Calculated properties

HfZr4Zn5 (P4/mmm) by PBEsol → energy of formation -0.28 eV/atom
Mo₂WMn₆Si₃ (C2/m) by rMS-RPBEl (remark: doubtful: it includes the strain energy of another functional's geometry) → energy of formation -0.21 eV/atom
CoPt₂Ni₅ (Cmmm) by PET-OMat-S (machine-learned potential) → energy of formation -0.07 eV/atom
TaP (P6₃/mmc) by r²SCAN → energy of formation -0.46 eV/atom